Relaxed structures from a DFT study of the aqueous cleavage of the Si-O bond of SiF3-OSiH3 (a cluster model of SiO2) by HF with HCl; 3 further explicit waters, its parts already together

They can include metastable forms and fragments. Learned potentials proposed many of the starting structures.

An intermediate (1 Cl, 4 F, 11 H, 4 O and 2 Si atoms, singlet), relaxed in B3LYP-D4 in a continuum of water:
22
pbc="F F F"
F 2.657 1.523 1.679
Si 1.268 1.087 0.953
F 0.39 1.654 2.278
F 2.159 0.594 -0.407
O 0.659 -0.451 1.136
Si -0.484 -1.051 2.202
F 0.475 2.162 -0.004
Cl 1.892 -2.792 -0.389
O -1.407 -0.658 -1.859
O -2.204 1.355 -0.545
O 0.877 -0.085 -2.7
H 0.003 -0.956 3.595
H -1.765 -0.327 2.045
H -0.659 -2.47 1.825
H -2.593 1.106 0.31
H -0.438 -0.42 -2.215
H -1.399 1.859 -0.321
H -1.752 0.14 -1.285
H 1.404 -1.714 0.206
H -1.333 -1.439 -1.281
H 0.836 0.681 -3.295
H 1.413 0.204 -1.928
